Compound	Case	Functional	Remark	Initial-state chemical shift of the In 1s binding energy from its mean in the defect-free film [eV]	Initial-state ΔBE(In 1s) vs. the same atom without the defect [eV]
melt-quenched amorphous InGaZnO4 (quench rate 3 K/ps)	In atom (bonded to 5 O; 3.90 Å from the defect) at an O vacancy holding one H (charge +1; as H on metal; the missing O was bonded to 1 In, 1 Ga and 1 Zn; nearest metals In at 1.7 Å, Ga at 2.1 Å, Zn at 2.2 Å, Zn at 2.8 Å and Ga at 3.0 Å)	r²SCAN	not checked against measurements; a learned potential made the glass; without the cell's charged background, about 0.2 eV higher per unit of positive charge; with the core hole its sign may differ	0.03	0.08